Calculated properties

| Crystal | Space group | Case | Functional | Remark | Result |
|---|---|---|---|---|---|
| first transition state in the aqueous cleavage of the Si-Si bond of SiH2-SiH2 in the ring SiH2(SiH2)3 (a cluster model of amorphous silicon) by OH⁻ | - | 3 further explicit waters, etchant at 1 mol/L, direct path with no adduct; at this point: Si-O forms and Si-Si breaks | B3LYP-D4/C-PCM | - | Si-Si distance (bond to the leaving group) 2.400 Å; magnitude of the imaginary frequency 89 cm-1; Si-O distance (forming bond) 2.686 Å; angle between the forming bond and the bond to the leaving group 171 degrees |
| unmodified copper (111) | - | ordered monolayer of the phosphonic acid C8H19O3P (R-PO(OH)2 → RPO3* + H2, R = octyl), 3.64 molecules per nm², 1 per cell | BEEF-vdW on rev-vdW-DF2 geometries | not checked against measurements | reaction energy per molecule (from the uncoated surface and the gas, negative if favourable) -0.36 eV; work function of the uncoated surface 4.99 eV |
| C | Fd-3m | ordered alloy with Ga on 1 of 16 C sites, neutral C15Ga cell of symmetry F-43m, in shear on (111) along [11-2], other stresses relaxed | DFT-PBEsol | - | true shear stress (at 1.4% shear strain) 3.52 GPa; true shear stress (at 3.5% shear strain) 9.09 GPa; true shear stress (at 7% shear strain) 18.8 GPa; true shear stress (at 10.5% shear strain) 28.1 GPa; true shear stress (at 14% shear strain) 36.8 GPa; true shear stress (at 17.5% shear strain) 44.4 GPa |
| a Si dangling bond (backed by three Si) near the interface of HfO2/nitrided SiO2 on Si(001) | - | 1.1 Å into the Si from interface 1, the upper (001) face of Si against SiO2 | DFT-HSE06 | one site in one model | net spin moment (charge state +1) 0.00 μB; length of the Si atom's shortest bond, to Si (charge state +1) 2.25 Å; intrinsic atomic orbital (IAO) charge of the Si atom (charge state +1) 0.24 e |
| bare p(2x2) Si(100) slab with buckled Si–Si dimers | - | band of the rock of CH3 bonded to C (mixed with the C-C stretch of CH3 bonded to C; N-C stretch of CH3 bonded to N; the 3rd highest in wavenumber of 4 such; 2 modes per cell) at the reacting site after the step Hf(NEtMe)4 → Hf(NEtMe)3* + NEtMe*, 1.2 nm² cell | r2SCAN+rVV10 | not checked against measurements; this method's intensities are noisy on Si and Ge, and weak ones by twofold or more; the product may have lower forms | infrared intensity (per cell, field normal to the surface) 17 km/mol |
| (110) facet of ZnF2 | - | reaction Zn* + 2 F* + SiCl4(g) → Zn vacancy + ZnFCl(g) + SiFCl3(g) at a top Zn atom (originally bonded to 5 F), 1.65 nm² cell | rev-vdW-DF2//r2SCAN+rVV10 | r2SCAN+rVV10 missed its lab check on which materials etch | overall reaction energy per atom removed 2.00 eV |
| amorphous phase of In-Ga-Zn-O with 1:3:2 cation stoichiometry | - | O atom (bonded to 3 Ga; 3.86 Å from the defect) at interstitial H (charge +1; as a hydroxyl; nearest metals Ga at 2.3 Å, Zn at 2.7 Å, In at 2.7 Å, Ga at 2.9 Å and In at 2.9 Å) | DFT-r2SCAN | such values missed their lab check; a learned potential made the glass | quadrupole coupling C_Q of ¹⁷O 6.54 MHz; field-gradient asymmetry η 0.19 |
| antipolar o-HfO2 (Pbca) | - | clamped to the polar phase's (101) plane at -3% biaxial strain, in its own lowest orientation | DFT-r2SCAN | not checked against measurements | shortest edge of the pseudocubic cell 4.879 Å; middle edge of the pseudocubic cell 5.048 Å; longest edge of the pseudocubic cell 5.224 Å |
| aqueous [TeO(HO2)3(OH)2]⁻ | - | octahedral, singlet, ligand bound by 3 O, protonated at O ×3; ligand, in any protonation state: peroxide | ωB97M-V/SMD//B3LYP-D4 with no outer waters | - | Wiberg bond order from Te to the ligand's O 0.49; Wiberg bond order from Te to oxo 0.91; lowest Wiberg bond order from Te to hydroxide 0.59; highest Wiberg bond order from Te to hydroxide 0.61 |
| heavily doped β-Ga2O3 (C2/m) in which Si occupies 2.5% of the Ga positions (N_Si = 9.5×10²⁰ cm⁻³) | - | periodic array of neutral dopants, site beside 4 O, at the undoped r2SCAN lattice, no spin-orbit coupling | DFT-r2SCAN | not checked against measurements | Fermi level above the conduction band edge 1.034 eV |
| Si dangling-bond centre with three Si neighbours near the interface of SiO2 and Si0.75Ge0.25(001) strained to Si | - | 0.8 Å into the Si0.75Ge0.25 from interface 2, total charge 0, reaction: Si• + H2 → Si-H + H | DFT-HSE06 | one path at one site in one model; the released atom ends up bonded, not free; an end point may not be fully relaxed; this method missed its lab check | forward barrier 1.09 eV |
| unsupported (111) nanosheet comprising 3 cationic layers of orthorhombic Pca21-Hf0.5Zr0.5O2 | - | polar axis c, Hf and Zr in alternate planes, with 1 × (OH⁻ added on the positive face and H⁺ added on the negative face) per 45 Å² cell | one-shot HSE06 on r2SCAN+rVV10 orbitals and geometries | not checked against measurements; sensitive to the arrangement of H; the k-mesh can miss a band edge | electron affinity (from the bulk band edge, polarization's positive face) 1.95 eV; electron affinity (from the bulk band edge, polarization's negative face) 1.53 eV |
| InGaZnO4 | P2/m | chromium substituting for gallium (Cr(Ga)), Ga and Zn ordered in rows, charge 0, spin 3/2, about Cs symmetry, nucleus: Ga with 5 O at 1.90 to 2.14 Å, 3.06 Å from the atom with the most spin | DD-PBE0 on HSE06 geometries | the isotropic part lacks core polarization | isotropic ⁶⁹Ga hyperfine coupling a 27.7 MHz; axial ⁶⁹Ga hyperfine coupling b (A∥ = a + 2b) 1.14 MHz |
| the reactant complex of the gas-phase oxidative addition Rh(C2H4)Cp + H2O → RhH(C2H4)Cp(OH) | - | singlet | ωB97M-V//ωB97X-D3(BJ) | not checked against measurements | enthalpy at 298 K relative to the separated reactants -61.5 kJ/mol |
| LaAu2 | P6/mmm | r2SCAN structure | r2SCAN + spin-orbit coupling + Boltzmann transport with a constant mean free path | the same calculation in r2SCAN missed its lab check; the lattice has imaginary phonons at 295 K in one or more functionals | apparent carrier density from the size of the mean Hall coefficient at 295 K 4.61 ×10²² cm⁻³; Hall mobility at 295 K per nm of mean free path 1.02 cm²/(V s) |
| amorphous Si2N2O with surface coverages of 1.7 nm⁻² for NH2, 3.4 nm⁻² for OH and 3.4 nm⁻² for NH | - | reaction N-H* + RuO4 → N-RuO3(OH)*, 1.18 nm² cell | optB88-vdW//r2SCAN+rVV10 | not checked against measurements; its edge-sharing tetrahedra may be unusually reactive; one patch of a glass that a learned potential made; the slab has a lower form | reaction energy (from the separated reactants to the adsorbed products) 0.27 eV |
| oxygen vacancy with incorporated chlorine near the interface between amorphous HfO2 and the amorphous In2O3 beneath it | - | 0.6 Å into the amorphous In2O3 from interface 1 | DFT-r2SCAN | one site in one model; shallow levels aren't counted | stable charge across the gap of amorphous In2O3 1 e |
| aqueous etching reaction in which HF acts with ethanoic acid to split the Si–N bond of SiF3-NHSiH3 (a model cluster for Si3N4) | - | 3 further explicit waters, etchant at 1 mol/L, its parts already together, associative path | PBE0-D3(BJ)/SMD//B3LYP-D4 | this method missed its lab check | Gibbs energy of the third intermediate relative to the separated reactants (adduct, 25 °C) -45.5 kJ/mol; Gibbs energy of the fourth transition state relative to the separated reactants (Si-N breaks and H transfer, 25 °C) -6.0 kJ/mol; Gibbs energy of the product complex relative to the separated reactants (25 °C) -55.6 kJ/mol |
| ZrO2 | P42/nmc | tetragonal structure, in shear on (010) along [001], other stresses relaxed | DFT-PBEsol | not checked against measurements | engineering shear strain at the peak stress 5.2 % |
| SiOCH, modeled as methylated amorphous SiO2 with 2.8 Si-CH3 and 1.4 OH per nm² | - | pentakis(dimethylamido)tantalum adsorbed, 1.45 nm² cell | transition-state theory on ωB97M-V//r2SCAN+rVV10 | not checked against measurements; one patch of a glass that a learned potential made; the slab may have a lower form | Arrhenius activation energy of molecular desorption (250 °C) 0.88 eV; log10 of the rate constant of molecular desorption in s⁻¹ (150 °C) 9.2; log10 of the rate constant of molecular desorption in s⁻¹ (250 °C) 11.2; log10 of the rate constant of molecular desorption in s⁻¹ (350 °C) 12.5 |
| Cu2O | Pn-3m | ruthenium interstitial (Ru(i)) | DFT-r2SCAN | the guest may have taken a host atom's site | distance from the Ru atom to its nearest neighbour, O (charge 0) 1.98 Å |
| SiCl4 adsorbed on hydroxylated hexagonal La2O3(0001), with 10.0 OH per nm² | - | coverage 0.83 per nm², intact | RPA+rSE@PBEsol//r2SCAN+rVV10 | not checked against measurements; one of several forms of this termination; the surface is metastable, as it has a lower form; at best metastable, as a reacted form is lower in r2SCAN+rVV10; a bond of the surface opens | adsorption energy (negative if bound) -2.38 eV |
| gas-phase reaction [Hf(NHMe)4]2 → 2 Hf(NHMe)4 | - | - | PBE0-D3(BJ) | not checked against measurements | dissociation enthalpy at 298 K 155.4 kJ/mol; reaction entropy at 298 K and 1 bar 261 J/(mol K) |
| Mo | Im-3m | interstitial B, under 1 bar each of B2H6 and H2, if no compound forms | r2SCAN+rVV10 on rescaled r2SCAN geometries | the same calculation in r2SCAN missed its lab check on heats of solution; beyond the dilute limit, so only a formal value | log10 of the solubility in B atoms per host atom (800 °C) -1.9 |